First-principles data

gallium monoarsenide (space group F-43m, no. 216), Be substituting for Ga at the As core of the full 60° dislocation, Burgers vector 1/2⟨110⟩, line along ⟨110⟩, glide plane (111), core structure: glide set, with a 5/7 ring and a single period, one defect per 16.0 Å of line / HSE06 on r²SCAN geometries (remark: the same calculation in r2SCAN missed its lab check in Si; includes the potential of a charged line, which depends on the cell) / binding energy to the dislocation in charge state -1 (positive = attractive): 0.06 eV